Calculated properties

| compound | space group | system | method | result |
|---|---|---|---|---|
| chalcopyrite MgSiN2(110) surface | - | 4.9 Å film | DFT (LDA) | VBM depth below vacuum 5.15 eV |
| ordered CdS0.5Te0.5 | #31 | - | DFT (r2SCAN) | Voigt–Reuss–Hill shear modulus 15.62 GPa; Hill Young's modulus EH 42.33 GPa; VRH Poisson's ratio 0.355; longitudinal wave velocity of the polycrystalline aggregate 3.613 km/s; transverse elastic wave velocity in the polycrystal 1.711 km/s; Debye temperature from elastic wave velocities 184.6 K |
| SnBiSbTe4 | #160 | two-dimensional crystal, 2 layers | hybrid DFT (HSE06) | calculated energy band gap 0.69 eV |
| ordered SbOBr0.5I0.5 | #99 | - | hybrid DFT (HSE06) | calculated lowest direct band-gap energy E_dir 2.354 eV |
| Ni2B | I4/mcm | (100) surface, 7.4 Å film | DFT (r2SCAN) | average nearest-neighbor distance 2.001 Å; geometric slab thickness excluding atomic radii 6.382 Å; min. internuclear distance 1.941 Å |
| CuCo2S4 | #141 | Cu_S (q = 0) center, 28-atom cell, from the pure elements | PET-OMat-S (machine-learned potential) | formation energy E_f 2.00 eV |
| ordered HfS1.5Se0.5 | - | two-dimensional crystal | hybrid DFT (HSE06) | VBM depth below vacuum 6.65 eV |
| α-ZrSi(001) surface | #62 | 5.3 Å film | DFT (LDA) | electron work function 4.20 eV |